First-principles data

gaseous Mo(C2H4)(CO)2, name: dicarbonyl(ethylene)molybdenum by binary-encounter-Bethe (BEB) theory on Hartree-Fock orbitals with an ωB97M-V threshold (remark: not checked against measurements; Hartree-Fock's electronic state may differ from DFT's) -> electron-impact total ionization cross section (TICS) at 50 eV 15.9 Å², electron-impact total ionization cross section (TICS) at 70 eV 16.9 Å², electron-impact total ionization cross section (TICS) at 100 eV 16.6 Å², electron-impact total ionization cross section (TICS) at 200 eV 13.5 Å², electron-impact total ionization cross section (TICS) at 500 eV 8.06 Å², electron-impact total ionization cross section (TICS) at 1000 eV 4.93 Å²
vacancy-compensated Ge-doped GaN in the layered hexagonal phase, kept flat, with 12.5% Ge and 4.17% vacancies per cation site, 0 GPa, Ga$_{40}$Ge$_6$N$_{48}$ quasirandom supercell, single configuration by DFT-PBEsol (remark: not checked against measurements) -> lattice parameter a 3.296 Å, c-axis lattice constant 4.709 Å
ligand exchange between [NbO(OH)4(H2O)]⁻ and HF yielding [NbOF(OH)3(H2O)]⁻ and H2O in aqueous solution by LC-ωPBE-D3(BJ)/SMD//B3LYP-D4 with no outer waters (remark: not checked against measurements, and ωB97M-V/SMD's mean absolute error on binding constants is 8.1 log units) -> log K value for the reaction at 25 °C 12.0
IGZO (R3m), substitutional Ca on the In site by DFT-r2SCAN -> shortest Ca–O bond length, q = 0 2.30 Å, calcium displacement from the lattice site in the 0 charge state 0.02 Å, shortest Ca–O bond length, q = -1 2.32 Å, calcium displacement from the lattice site in the -1 charge state 0.00 Å
gas-phase EI fragmentation C$_2$H$_3$ + e⁻ → [CH$_2$C]⁺ + H + 2e⁻, parent molecule: vinyl radical by r2SCAN-D4//ωB97X-D3(BJ) (remark: not checked against measurements) -> minimum energy thermochemically required for the reaction at 0 K 14.76 eV
hexafluoroacetylacetone (enol) adsorbed on α-cristobalite SiO2(101) with 2.4 OSiMe3 and 2.4 OH per nm², coverage 0.61 per nm², reacted: C6H5O2F6 (with CH3 from the surface, on Si), 1 O-H bond opened and 1 O-H bond formed by r2SCAN+rVV10 (remark: not checked against measurements; one of several forms of this termination; other products may be lower) -> reactive adsorption energy relative to the gas-phase molecule (negative = exothermic) -1.78 eV
a-Al$_2$O$_3$ (7.2 OH/nm²), MoO2Cl2 adsorbed on a full inhibitor layer of tris(dimethylamino)(methyl)silane (bound by SiMe(NMe2)3 + H* → SiC5H15N2* + C2H7N; 1.8 per nm²), less one molecule per cell,, in-plane cell area 1.11 nm² by HSE06-D3(BJ)//r2SCAN+rVV10 (remark: not checked against measurements; one patch of a glass that a learned potential made; the slab has a lower form) -> energy change on adsorption of the intact molecule (negative if bound) -1.54 eV
tetragonal (P42/nmc) ZrO2 with Ge on 3.12% of the cation sites and uncompensated vacancies on 3.12% of the O sites, stress-free, one quasi-random Zr31GeO62 cell by DFT-PBEsol (remark: not checked against measurements) -> smallest of the three pseudocubic lattice parameters 5.070 Å, intermediate pseudocubic lattice parameter 5.070 Å, longest pseudocubic lattice constant 5.168 Å
clean W(110), C atom (bonded to 3 H and C) of intact adsorbed MeCHO, coverage = 0.88/nm2 by PBEsol ΔSCF on r2SCAN+rVV10 geometries (remark: not checked against measurements) -> core-level C 1s binding-energy shift (relative to C bonded to 3 H and C in gaseous MeCHO, after adding the adsorbate-free surface's work function) -1.81 eV
TiN (100), bare, reaction Mo(PhEt)2 → C16H19Mo* + H* (by C-H scission, on the surface's metal atoms; Mo(PhEt)2 = bis(ethylbenzene)molybdenum) at a full inhibitor layer of bis(dimethylamino)dimethylsilane (bound by SiMe2(NMe2)2 → SiC4H12N* + C2H6N*; 1.1 per nm²), less one molecule per cell,, in-plane cell area 1.78 nm² by rev-vdW-DF2//r2SCAN+rVV10 (remark: not checked against measurements; a structure isn't fully relaxed; from a constrained structure, not a true saddle) -> E$_{TS}$ relative to the separated reactants 0.31 eV, transition-state energy difference between the inhibited and uninhibited surfaces (inhibited − uninhibited, each at its best site) 0.13 eV
CaF⁻ + F dissociation channel of electron attachment to an isolated CaF$_2$ molecule by CCSD(T)//ωB97X-D3(BJ) (remark: not checked against measurements) -> minimum energy thermochemically required for the reaction at 0 K 5.01 eV
ion-pair production in the gas phase (e + HfH$_2$Cl → HfH$_2$⁺ + Cl⁻ + e) by B2GP-PLYP-D3(BJ)//ωB97X-D3(BJ) (remark: not checked against measurements) -> minimum energy thermochemically required for the reaction at 0 K 8.97 eV
HfO2 (Pca21), Cu on Hf's site by DFT-HSE06 (remark: a charge may not be stable; the carriers may be the host's own; a further charge may be stable; this method missed its lab check) -> highest thermodynamically stable charge state 4 e
MoI adsorbed on Mo(110) precovered with 6.2 O per nm², 1.12 nm² cell by optB88-vdW//rev-vdW-DF2 (remark: the same calculation in rev-vdW-DF2 missed its lab check on clean surfaces; an adsorbed state may be short-lived) -> shift in adsorption energy vs. the clean surface (positive if weaker) 1.24 eV
amorphous In-Ga-Zn oxide (In:Ga:Zn = 1:3:2), H atom (neighbours Ga at 1.56 Å (which has 3 O), Zn at 1.93 Å (3 O); nearest O at 2.52 and 2.70 Å) at an O vacancy holding two H (charge +2; as one H on metal and a hydroxyl; the missing O was bonded to 1 In, 1 Ga and 2 Zn; nearest metals Ga at 1.7 Å, Zn at 2.1 Å, Zn at 2.3 Å, In at 2.8 Å and Ga at 3.5 Å) by DFT-r2SCAN (remark: such values missed their lab check, which had only other elements; a learned potential made the glass) -> NQCC C_Q for ²H 0.085 MHz, asymmetry η$_Q$ of the quadrupole coupling tensor 0.13
diamond-cubic Ge (Fd-3m), vacancy of Ge next to interstitial H, net spin 0 μB at charge -1 and 1 μB at charge -2 by DFT-HSE06 (remark: the spin is unsure; from an extrapolated curve; such barriers missed their lab check, and real ones can be far lower) -> height of the crossing point above the initial-state minimum in the configuration coordinate diagram, electron capture at q = -1 0.21 eV
Ge + Ta system (two neutral atoms in free space), lowest state found, E(AB) − E(A) − E(B) by scalar-relativistic r2SCAN (remark: not checked against measurements; lacks spin-orbit coupling, which matters here) -> interatomic potential at 1.6 Å 9.881 eV, interatomic potential at 1.8 Å 1.806 eV, interatomic potential at 2 Å -1.469 eV, interatomic potential at 2.2 Å -2.726 eV
tetragonal (P42/nmc) ZrO2 with uncompensated vacancies on 3.12% of the O sites, stress-free, Zr32O62 cell by DFT-r2SCAN (remark: not checked against measurements) -> smallest of the three pseudocubic lattice parameters 5.087 Å, intermediate pseudocubic lattice parameter 5.087 Å, longest pseudocubic lattice constant 5.213 Å
gas-phase reaction MoCl5(OEt) → MoCl5 + OEt by a collision-limit estimate on r2SCAN-D4//PBE0-D3(BJ) (remark: not checked against measurements) -> log10 of an upper bound on the high-pressure rate constant in s⁻¹ at 200 °C -3.3, log10 of an upper bound on the high-pressure rate constant in s⁻¹ at 300 °C 0.8, log10 of an upper bound on the high-pressure rate constant in s⁻¹ at 400 °C 3.7
bare Ru(0001), reaction Ru(chd)(CO)3 → C9H7O3Ru* + H* (by C-H scission; Ru(chd)(CO)3 = tricarbonyl(1,3-cyclohexadiene)ruthenium) at a full inhibitor layer of pyridine (bound by pyridine → pyridine*; 2.5 per nm²), 1.57 nm² cell by r2SCAN+rVV10 (remark: the inhibitors move aside, over an unknown barrier) -> TS bond length of the reacting C–H pair 1.95 Å, TS bond length of the reacting H–Ru pair 1.81 Å, TS bond length of the reacting C–Ru pair 3.75 Å
β-trisilicon tetranitride, substitutional Pd on the Si site, spin magnetic moments of 2 and 1 μB in charge states -2 and -3, respectively by HISS -> generalised configuration coordinate offset ΔQ between the -2 and -3 charge states 3.73 amu^½ Å, maximum ionic displacement between the -2 and -3 charge states 0.32 Å
an isolated pair of neutral C and Mg atoms, lowest electronic state found, positive if the Mg end is positive by scalar-relativistic r2SCAN -> net electric dipole at a pair distance of 0.3 Å -2.85 D, net electric dipole at a pair distance of 0.35 Å -2.79 D, net electric dipole at a pair distance of 0.4 Å 0.60 D, net electric dipole at a pair distance of 0.45 Å 0.95 D, net electric dipole at a pair distance of 0.5 Å 1.11 D, net electric dipole at a pair distance of 0.6 Å 1.13 D
Al$_3$Y (P6$_3$/mmc), vacancy on the Y sublattice by LAK + defect scattering theory (remark: not checked against measurements) -> isotropic average of the dilute-limit defect resistivity per at.% 30.7 μΩ cm per at.%
Al on Ga's site with added F near the interface of amorphous Al2O3 on amorphous InGaZnO4, 2.2 Å into the amorphous InGaZnO4 from interface 1 by DFT-r2SCAN (remark: one site in one model; one charge is only metastable; the glass itself may hold the carrier; an unsure charge correction; the same calculation in HSE06 missed its lab check) -> ε(0/-1) − E$_{VBM}$, a-InGaZnO$_4$ -0.10 eV
coincidence interface of Ru(0001) with Ti(0001), heterointerface cell of 16:13 surface cells at 13.9°, Ti lattice strained to fit by 2.2% and 2.2% by RPBE (remark: not checked against measurements; an idealized interface) -> work of cleavage in Ru, interfacial layer retained at the interface 3.63 J/m2
Si(110), with one H on each top Si atom, etch step (*Si)(*SiH)SiF2 + HF(g) + NH3(g) → (*SiH)SiF3 + *SiH + NH3(g) (HF breaking the Si-Si back bond, with NH3 as the proton's relay; once the site has reacted with 1 HF), 1.25 nm² cell by r2SCAN+rVV10 -> zero-point correction to the activation barrier (from an intermediate) -0.01 eV, ZPE correction to the transition-state energy relative to the separated reactants 0.24 eV, ΔZPE for co-adsorption of both molecules prior to reaction 0.16 eV, zero-point vibrational energy (ZPVE) correction to the reaction energy, with reactants and products at infinite separation 0.04 eV
PH3 adsorbed on Co(0001) by rev-vdW-DF2 (remark: this method missed its lab check; some starts fell apart, so it may be short-lived) -> adsorption energy E$_{ads}$ (negative = bound) -1.33 eV
gas-phase reaction RhCp(CO)(CNMe) → RhCp(CO) + CNMe, CNMe: methyl isocyanide by a collision-limit estimate on r2SCAN-D4//PBE0-D3(BJ) (remark: not checked against measurements; the program warned about an electronic state; a ground state's spin is unsure) -> log10 of an upper bound on the high-pressure rate constant in s⁻¹ at 200 °C -10.0, log10 of an upper bound on the high-pressure rate constant in s⁻¹ at 300 °C -5.2, log10 of an upper bound on the high-pressure rate constant in s⁻¹ at 400 °C -1.8
Ag + Lu system (two neutral atoms in free space), head-on impact, CM-frame energies, lowest electronic state obtained by scalar-relativistic ωB97M-V (remark: not checked against measurements) -> r$_{min}$(E = 1 eV) 2.059 Å, r$_{min}$(E = 3 eV) 1.928 Å, r$_{min}$(E = 10 eV) 1.702 Å, r$_{min}$(E = 30 eV) 1.458 Å, r$_{min}$(E = 100 eV) 1.183 Å, r$_{min}$(E = 300 eV) 0.948 Å
cation-terminated In$_{0.5}$Ga$_{0.5}$As(001)/Al$_2$O$_3$ heterostructure, Ga atom (bonded to 3 As at 2.38 to 2.44 Å; 3.2 Å from the defect's centre; 3.9 Å into the In0.5Ga0.5As from the interface) at an As vacancy (charge +1; 1.9 Å into the In0.5Ga0.5As from the interface) in a stack by HSE06 ΔSCF (remark: atoms' shifts narrowly missed their lab check; one small model of the interface; the alloy is an ordered stand-in) -> ΔBE (Ga 2p, same atom, with defect minus without) 0.52 eV
Si–N bond cleavage by F⁻ in the silicon nitride cluster model Si(NH$_2$)$_2$F-NHSiH$_3$ in aqueous solution, no further explicit waters, etchant at 1 mol/L, associative path by ωB97M-V/SMD//B3LYP-D4 (remark: this method missed its lab check; with so few waters the separated reactants lie too high, so the etchant seems too reactive; ωB97M-V's Si-N barriers are far below those from measured etch rates) -> Gibbs free energy barrier at 25 °C (largest rise from the reactants or any preceding minimum) 127.0 kJ mol⁻¹, log10 of the Eyring rate constant per bond (s⁻¹) at 25 °C and 1 M etchant -9.5, log10 k$_{Eyring}$ (second order, per bond, k in L mol⁻¹ s⁻¹, dilute limit, 25 °C) 0.5
aqueous-phase reaction of HF, aided by H3O⁺, with the silicon nitride model compound SiF3-NHSi(OH)3 to break the Si–N bond, associative reaction path, 1 M etchant as a preformed complex, 3 added explicit waters by ωB97M-V/C-PCM//B3LYP-D4 (remark: this method missed its lab check; ωB97M-V's Si-N barriers are far below those from measured etch rates) -> Gibbs free energy barrier at 25 °C (largest rise from the reactants or any preceding minimum) 45.6 kJ mol⁻¹, per-bond log10 TST rate (rate in s⁻¹) for 1 M preassociated etchant at T = 25 °C 4.8